Within DFT (LDA), Sn$_2$SiC (#187) is found to have a D(E) averaged from about 0.2 eV below to about 0.2 eV above E$_F$ of 0.432 states/eV per atom and an average band velocity magnitude at E$_F$ of 3.890 10⁵ m/s.
Within SevenNet-0 (machine-learned potential), NaYF$_4$ (#166) is found to have a V/N of 14.4 Å³ per atom.